Calculated properties

DFT-r2SCAN predicts that Ga5AlN6 (Cmmm) (biaxially strained by +2% in the (001) plane) has a volume per atom of 9.4 Å³/atom.
DFT-r2SCAN predicts that TiGaSi (Cmcm) (ε_[010] = +0.8%, uniaxial) has a maximum first-shell bond length around silicon of 3.191 Å and an average transverse strain of -0.152 %.
HSE06+D3(BJ) predicts that HfSeTe (P63mc) (remark: doubtful: the gap is so narrow that the bands may be crossed or inverted) has a theoretical band-gap energy of 0.05 eV.
DFT-PBEsol predicts that Ga7N2P4As (R3m) has an arithmetic mean of the Voigt and Reuss shear moduli of 48.23 GPa, an E_Hill of 123.4 GPa, a C11 of 154.6 GPa, a C12 of 63.70 GPa, a C13 of 50.69 GPa and a C33 of 200.0 GPa.